Calculated properties

Q: What does r²SCAN give for a Zn atom (bonded to 4 O; 3.19 Å from the defect) at interstitial H (charge +1; as a hydroxyl; nearest metals Ga at 2.3 Å, In at 2.5 Å, In at 2.8 Å, In at 3.1 Å and Zn at 3.2 Å) in amorphous InGaZnO4 (cooled at 3 K/ps) (remark: not checked against measurements; a learned potential made the glass; without the cell's charged background, about 0.2 eV higher per unit of positive charge; with the core hole its sign may differ)?
A: The initial-state Zn 1s core-level binding energy shift relative to the Zn average in the defect-free film is 0.38 eV and the change in the atom's initial-state Zn 1s binding energy on introducing the defect is 0.02 eV.

Q: What does a collision-limit estimate on PBE0-D3(BJ) give for the gas-phase reaction Sc(OSiMe3)3 → Sc(OSiMe3)2 + OSiMe3 (remark: not checked against measurements)?
A: The upper-bound log10 k(p→∞) at 200 °C, with k in s⁻¹ is -40.5, the upper-bound log10 k(p→∞) at 300 °C, with k in s⁻¹ is -30.2 and the upper-bound log10 k(p→∞) at 400 °C, with k in s⁻¹ is -23.0.

Q: What does r2SCAN ΔSCF on r2SCAN+rVV10 geometries give for a Cl atom (in Cl2Si; bonded to Si, and to Rh of the surface) of reacted SiH2Cl2 (split into Cl2Si (on Rh) and 2 × H (on Rh)) on bare Rh(111) slab (coverage 1.01 per nm²) (remark: not checked against measurements; other products may be lower)?
A: The Cl 2p3/2 BE shift (after adding the work function of the surface without adsorbates, reference: Cl attached to Si in SiH<sub>2</sub>Cl<sub>2</sub> vapor) is -2.48 eV, the initial-state term of ΔE<sub>B</sub>(Cl 2p3/2) relative to Cl attached to Si in SiH<sub>2</sub>Cl<sub>2</sub> gas, after adding the work function Φ of the adsorbate-free surface is 0.72 eV and the core-hole screening part of the Cl 2p3/2 CLS relative to Cl bonded to Si in an isolated SiH<sub>2</sub>Cl<sub>2</sub> molecule, with the pre-adsorption surface work function added to the binding energy is -3.20 eV.

Task: estimate the HSE result for extra H atom at an interstitial site near the amorphous HfO<sub>2</sub>/amorphous InGaZnO<sub>4</sub> interface (1.8 Å into the amorphous HfO2 from interface 1, bonded to 1 O at charge +1, bonded to 1 In + 1 Zn at charge -1) (remark: one site in one model; shallow levels aren't counted).
Answer: q for E<sub>VBM</sub> ≤ E<sub>F</sub> ≤ E<sub>CBM</sub> in a-InGaZnO<sub>4</sub> 1 e

Task: estimate the ωB97M-V/SMD//B3LYP-D4 with no outer waters result for the [Pt(C<sub>6</sub>H<sub>5</sub>N<sub>3</sub>)(H<sub>2</sub>O)<sub>3</sub>]²⁺ complex in water (square planar, singlet, ligand bound by 1 ring N, protonated at ring N; ligand, in any protonation state: benzotriazole).
Answer: q<sub>IAO</sub>(Pt) 0.94 e, intrinsic atomic orbital charge on the benzotriazole ligand 0.34 e, average IAO charge per water ligand 0.24 e and charge of the most positive hydrogen atom in the intrinsic atomic orbital basis 0.460 e

Q: What does r²SCAN give for an In atom (bonded to 5 O; 3.45 Å from the defect) at an O vacancy (charge 0; the missing O was bonded to 1 In and 2 Ga; nearest metals Ga at 1.6 Å, In at 1.7 Å, Ga at 2.4 Å, Zn at 2.6 Å and In at 3.4 Å) in amorphous In-Ga-Zn oxide (In:Ga:Zn = 3:1:1) (remark: not checked against measurements; a learned potential made the glass; with the core hole its sign may differ)?
A: The initial-state In 1s core-level binding energy shift relative to the In average in the defect-free film is 0.43 eV and the change in the atom's initial-state In 1s binding energy on introducing the defect is -0.03 eV.

Task: estimate the harmonic transition-state theory on r2SCAN+rVV10//rev-vdW-DF2 result for the reaction CH3NH2* → CH3NH* + H* on Cu(111) (remark: the same calculation in rev-vdW-DF2 missed its lab check on barriers).
Answer: decadic logarithm of the forward rate coefficient in s⁻¹ at 200 °C -1.8, decadic logarithm of the forward rate coefficient in s⁻¹ at 300 °C 0.8, decadic logarithm of the forward rate coefficient in s⁻¹ at 400 °C 2.6, log10(k<sub>rev</sub>/s⁻¹) at 300 °C, per site at unit coverages 4.1 and common logarithm of the reaction probability per molecule striking the surface from the gas at 300 °C -7.3

Q: What does r²SCAN give for aluminum on the carbon site in CNTi<sub>2</sub> (space group I4<sub>1</sub>/amd) (an ordered alloy) (remark: not checked against measurements)?
A: The dissolution energy of Al with bulk Al and diamond as reference states is 6.74 eV.

Task: estimate the HISS + transition-state theory with a kT/h prefactor result for a Si dangling bond, Si_3 backbonds, near the SiO<sub>2</sub>/Si<sub>0.75</sub>Ge<sub>0.25</sub>(001) interface with Si<sub>0.75</sub>Ge<sub>0.25</sub> pseudomorphic to Si (0.8 Å into the Si0.75Ge0.25 from interface 2, total charge 0, reaction: Si• + H2 → Si-H + H) (remark: one path at one site in one model; the released atom ends up bonded, not free; an end point may not be fully relaxed; the same calculation in HSE06 missed its lab check).
Answer: lg(k<sub>f</sub>/s⁻¹), ZPE-corrected, at 125 °C -0.6 and lg(k<sub>f</sub>/s⁻¹), ZPE-corrected, at 400 °C 5.2

Q: What does HSE06 on r2SCAN+rVV10 geometries give for Ti_Zr at the 180° domain wall on (010) in polar orthorhombic ZrO<sub>2</sub> (space group Pca2_1) (with the tetragonal pattern reversed and the polar layers in register, which is locally Pbca, charge 0, defect at (0, 0, 0) of the non-polar parent's cell, one defect per 54 Å² of wall, wall moving with oxygen crossing the cation plane) (remark: not checked against measurements)?
A: The barrier to the wall stepping through the defect in the more favourable direction is 0.668 eV, the barrier to the wall stepping through the defect in the less favorable direction is 0.697 eV, the overall energy barrier for the domain wall to pass the defect, easier direction is 0.834 eV, the overall activation energy for the domain wall to cross the defect, harder direction is 0.835 eV and the energy barrier for moving the defect-free domain wall over the same wall area is 0.768 eV.

Q: What does PBE0-D3(BJ) give for the gas-phase reaction SnMe3(tBu) → SnHMe3 + Me2C=CH2 (remark: not checked against measurements)?
A: The molar enthalpy of reaction, Δ_rH_m, at 298 K is 91.8 kJ/mol and the entropy change of the reaction at 298 K and 1 bar is 173 J/(mol K).

Q: What does scalar-relativistic Hartree-Fock give for the cobalt–silver neutral-atom pair in isolation (lowest electronic state found, relative to the separate atoms) (remark: not checked against measurements)?
A: The interaction energy ΔE<sub>int</sub> at 0.3 Å is 8089.3 eV, the interaction energy ΔE<sub>int</sub> at 0.35 Å is 5437.7 eV, the interaction energy ΔE<sub>int</sub> at 0.4 Å is 3778.8 eV, the interaction energy ΔE<sub>int</sub> at 0.45 Å is 2716.7 eV, the interaction energy ΔE<sub>int</sub> at 0.5 Å is 1996.1 eV and the interaction energy ΔE<sub>int</sub> at 0.6 Å is 1049.4 eV.

Task: estimate the transition-state theory with Eckart tunneling on ωB97M-V//ωB97X-D3(BJ) result for the gas-phase abstraction Ru(EtCp)2 + CH3 → Ru(cyclo[C(CHCH3)CHCHCHCH])(EtCp) + CH4 (remark: not checked against measurements).
Answer: log10 k at 100 °C (high-pressure limit, k in cm³ molecule⁻¹ s⁻¹) -18.4, log10 k at 200 °C (high-pressure limit, k in cm³ molecule⁻¹ s⁻¹) -17.4, log10 k at 300 °C (high-pressure limit, k in cm³ molecule⁻¹ s⁻¹) -16.6 and log10 k at 400 °C (high-pressure limit, k in cm³ molecule⁻¹ s⁻¹) -16.0

Task: estimate the scalar-relativistic r2SCAN result for the boron–lanthanum neutral-atom pair in isolation (lowest electronic state found, spin-unrestricted).
Answer: spin-squared expectation value ⟨S²⟩ at 0.15 Å 2.00, spin-squared expectation value ⟨S²⟩ at 0.2 Å 0.68, spin-squared expectation value ⟨S²⟩ at 0.25 Å 0.00, spin-squared expectation value ⟨S²⟩ at 0.3 Å 0.00, spin-squared expectation value ⟨S²⟩ at 0.35 Å 0.00 and spin-squared expectation value ⟨S²⟩ at 0.4 Å 0.00

Q: What does r2SCAN+rVV10//rev-vdW-DF2 give for SiF<sub>2</sub> on a NiSi(010) surface terminated by both Ni and Si atoms (indexed with b < a < c) (remark: the same calculation in rev-vdW-DF2 missed its lab check on binding energies; some starts fell apart, so it may be short-lived)?
A: The ΔG<sub>ads</sub> (harmonic approximation, 200 °C, 10 Pa) is -1.41 eV, the ΔG<sub>ads</sub> (harmonic approximation, 300 °C, 10 Pa) is -1.15 eV and the ΔG<sub>ads</sub> (harmonic approximation, 400 °C, 10 Pa) is -0.90 eV.

Task: estimate the RPBE//r2SCAN+rVV10 result for the reaction CH3* + H* → CH4(g) (recombinative desorption) at two neighbouring atoms of a step's edge (Ge-CH3 and Ge-H) on otherwise H-passivated Si(001)-2×1 surface with non-rebonded SB steps (4.73 nm² cell) (remark: not checked against measurements; a state with two lone dangling bonds may have a lower, spin-polarized form; its electronic state is in doubt).
Answer: E<sub>rxn</sub> to fully separated products 0.69 eV, E<sub>rxn</sub>, adsorbed final state, no desorption 0.78 eV and desorption energy of the gaseous product -0.10 eV